First-principles data

ScCu5 in P6/mmm, Pd substituting for Cu (6-fold site), 10% Pd by r2SCAN+D3(BJ)-ATM -> near-Fermi-level density of states (DOS, window half-width ≈ 0.4 eV) 0.497 states/eV per atom
orthorhombic Pt$_3$Pd$_{13}$ in No. 38 by r2SCAN -> near-Fermi-level density of states (DOS, window half-width ≈ 0.4 eV) 1.605 states/eV per atom
FeSi-type TcSi by r2SCAN+SOC -> near-Fermi-level density of states (DOS, window half-width ≈ 0.4 eV) 0.660 states/eV per atom
tetragonal Cu$_3$AsS$_4$ in No. 121, $\mathrm{Cd_{As}}$ defect, 1 in 4 by r2SCAN -> near-Fermi-level density of states (DOS, window half-width ≈ 0.4 eV) 0.433 states/eV per atom
monoclinic NiPdPt$_6$Ge$_4$ in No. 6 by r2SCAN -> near-Fermi-level density of states (DOS, window half-width ≈ 0.4 eV) 0.248 states/eV per atom, Voigt–Reuss–Hill shear modulus 24.44 GPa, Hill-averaged Young's modulus 70.05 GPa, alloy formation enthalpy from the Pmc21 parent compounds PdPt$_3$Ge$_2$ and NiPt$_3$Ge$_2$ 3.418 meV per atom, Voigt-Reuss-Hill Poisson ratio ν$_{VRH}$ 0.433, v$_L$ (polycrystal) 3.752 km/s
monoclinic Sr$_2$Ca$_3$LaTe$_6$ in No. 12, $\mathrm{Ba_{Sr}}$ defect, 1 in 6 by HSE06 -> near-Fermi-level density of states (DOS, window half-width ≈ 0.4 eV) 0.223 states/eV per atom
tetragonal Mg$_{14}$InBi in No. 123, $\mathrm{Mg_{i}}^{0}$ defect, 32-atom cell by r2SCAN+D3(BJ) -> near-Fermi-level density of states (DOS, window half-width ≈ 0.4 eV) 0.384 states/eV per atom
orthorhombic Zr$_4$Nb$_4$BiSb$_3$ in No. 38 by r2SCAN -> near-Fermi-level density of states (DOS, window half-width ≈ 0.4 eV) 0.508 states/eV per atom, Voigt–Reuss–Hill shear modulus 39.71 GPa, Hill-averaged Young's modulus 108.0 GPa, alloy formation enthalpy from the I4/mmm parent compounds ZrNbSb and ZrNbBi 4.549 meV per atom, Voigt-Reuss-Hill Poisson ratio ν$_{VRH}$ 0.360, v$_L$ (polycrystal) 4.642 km/s